First-principles data

r2SCAN+rVV10 run on h-BN-like bulk Zn0.67Mg0.33O (layers kept flat) with 4.17% of the cations replaced by Li and 2.08% of the O atoms removed for charge compensation, σ = 0, single SQS configuration, Zn30Mg16Li2O47 (remark: not checked against measurements) finished: energy relative to the wurtzite phase = 24.2 meV per formula unit
DLPNO-CCSD(T)/CBS//B3LYP-D4 plus ωB97M-V/SMD solvation run on the aqueous cleavage of the Si-O bond of Si(OH)3-OSi(OH)3 (a cluster model of SiO2) by HF, 2 further explicit waters, etchant at 1 mol/L, an alternative to the lowest path found, associative path (remark: this method missed its lab check) finished: largest free energy barrier at 25 °C measured from the reactants or any preceding minimum = 82.4 kJ mol⁻¹